First-principles data

Task: estimate the optB88-vdW//rev-vdW-DF2 result for CH3 adsorbed on a Ru(0001) slab already carrying 3.1 Me-amd per nm² (1.59 nm² cell, Me-amd: N,N'-dimethylacetamidinate) (remark: the same calculation in rev-vdW-DF2 missed its lab check on clean surfaces; the clean surface's cell may differ in width).
Answer: change in adsorption energy from the clean surface (positive if weaker) 0.61 eV

Task: estimate the optB88-vdW//rev-vdW-DF2 result for MoHCp(CO)3 adsorbed on Mo(110) precovered with 11.4 O per nm² (1.75 nm² surface supercell) (remark: the same calculation in rev-vdW-DF2 missed its lab check on clean surfaces; a bond is so stretched that an adsorbate may be little more than its pieces; it may split as it lands; an adsorbed state may be short-lived; the layer has a lower arrangement that the search missed).
Answer: change in adsorption energy from the clean surface (positive if weaker) 2.45 eV

Q: What does rev-vdW-DF2 give for the H2 adsorbate on the Al3Sc(111) slab with mixed Al–Sc termination and a pre-existing adlayer of 8.6 CH3 units per nm² (1.16 nm² surface supercell) (remark: this method missed its lab check on clean surfaces; it binds differently on the clean surface)?
A: The change in adsorption energy from the clean surface (positive if weaker) is 0.21 eV.

Task: estimate the optB88-vdW//rev-vdW-DF2 result for Ti(N(CH3)2)3Cp adsorbed on Si-terminated C54-TiSi2(111) precovered with 17.6 Ti per nm² (1.82 nm² surface supercell) (remark: the same calculation in rev-vdW-DF2 missed its lab check on clean surfaces; it binds differently on the clean surface).
Answer: change in adsorption energy from the clean surface (positive if weaker) -2.20 eV

Task: estimate the RPBE//rev-vdW-DF2 result for Al(CH3)2Cl adsorbed on Al-terminated RuAl(100) precovered with 3.1 cyclopentadienyl (Cp) per nm² (1.61 nm² surface supercell) (remark: the same calculation in rev-vdW-DF2 missed its lab check on clean surfaces; the clean surface's cell may differ in width; it binds differently on the clean surface).
Answer: change in adsorption energy from the clean surface (positive if weaker) 0.77 eV

Q: What does r2SCAN+rVV10//rev-vdW-DF2 give for HI adsorbed on Ir(111) precovered with 2.5 Me-amd per nm² (1.61 nm² cell, Me-amd: N,N'-dimethylacetamidinate) (remark: the same calculation in rev-vdW-DF2 missed its lab check on clean surfaces; an adsorbed state may be short-lived; the clean surface's cell may differ in width; it binds differently on the clean surface)?
A: The change in adsorption energy from the clean surface (positive if weaker) is 0.19 eV.

Task: estimate the optB88-vdW//rev-vdW-DF2 result for SiHI2 adsorbed on Si-terminated MnP-type RhSi(011) (axes b < a < c) precovered with 8.2 I per nm² (1.58 nm² cell) (remark: the same calculation in rev-vdW-DF2 missed its lab check on clean surfaces; the layer rearranges into a higher form than its reference, and a lower one may exist; an adsorbed state may be short-lived).
Answer: change in adsorption energy from the clean surface (positive if weaker) 2.71 eV

Q: What does r2SCAN+rVV10//rev-vdW-DF2 give for CH3O adsorbed on Rh(111) precovered with 2.5 Me-amd per nm² (1.57 nm² cell, Me-amd: N,N'-dimethylacetamidinate) (remark: the same calculation in rev-vdW-DF2 missed its lab check on clean surfaces; the slab's lower magnetic state isn't used; the clean surface's cell may differ in width)?
A: The change in adsorption energy from the clean surface (positive if weaker) is 0.09 eV.

Q: What does RPBE//rev-vdW-DF2 give for SiH2CH3* on (CH3)3CN-precovered Si-terminated t-MoSi2(112) (2.4 (CH3)3CN per nm²) (1.65 nm² surface supercell) (remark: the same calculation in rev-vdW-DF2 missed its lab check on clean surfaces; the clean surface's cell may differ in width)?
A: The change in adsorption energy from the clean surface (positive if weaker) is 1.08 eV.

Task: estimate the rev-vdW-DF2 result for Si3H8 adsorbed on Si-terminated CoSi2(111) precovered with 5.4 Co per nm² (1.12 nm² surface supercell) (remark: this method missed its lab check on clean surfaces; a pose with a barely broken bond is lower; an adsorbed state may be short-lived; it may split as it lands; it binds differently on the clean surface).
Answer: change in adsorption energy from the clean surface (positive if weaker) -2.56 eV

Q: What does rev-vdW-DF2 give for Al(CH3)2 adsorbed on the Al-terminated (001) face of θ-CuAl2 after iodine preadsorption to 6.8 atoms per nm² (1.46 nm² surface supercell) (remark: this method missed its lab check on clean surfaces; it binds differently on the clean surface)?
A: The change in adsorption energy from the clean surface (positive if weaker) is -0.32 eV.

Task: estimate the rev-vdW-DF2 result for SiH3Cl adsorbed on Si-terminated TaSi2(10-12) precovered with 6.5 I per nm² (1.53 nm² surface supercell) (remark: this method missed its lab check on clean surfaces; the surface itself rearranges; an adsorbed state may be short-lived; it may split as it lands; it binds differently on the clean surface).
Answer: change in adsorption energy from the clean surface (positive if weaker) 0.71 eV

Task: estimate the rev-vdW-DF2 result for AlCl3 adsorbed on the mixed aluminum/cobalt-terminated (110) face of CoAl already covered with 6.6 chlorine atoms per square nanometer (0.91 nm² surface supercell) (remark: this method missed its lab check on clean surfaces; the layer rearranges into a higher form than its reference, and a lower one may exist; an adsorbed state may be short-lived; it may split as it lands).
Answer: change in adsorption energy from the clean surface (positive if weaker) 1.00 eV

Task: estimate the RPBE//rev-vdW-DF2 result for Al(CH3)2 adsorbed on the mixed aluminum/iridium-terminated (110) face of IrAl already covered with 7.8 chlorine atoms per square nanometer (1.02 nm² surface supercell) (remark: the same calculation in rev-vdW-DF2 missed its lab check on clean surfaces; it binds differently on the clean surface).
Answer: change in adsorption energy from the clean surface (positive if weaker) 0.15 eV

Task: estimate the RPBE//rev-vdW-DF2 result for SiH3N(CH3)2 coadsorbed with a pre-existing Cp adlayer (1.9 per nm²) on Co/Si-terminated CoSi(100) (1.56 nm² surface supercell) (remark: the same calculation in rev-vdW-DF2 missed its lab check on clean surfaces; it may split as it lands; an adsorbed state may be short-lived; the clean surface's cell may differ in width).
Answer: change in adsorption energy from the clean surface (positive if weaker) 0.39 eV